First-principles data

WSeTe [Pm]; DFT-LDA; density of states within about 0.4 eV of the Fermi energy 0.287 states/eV per atom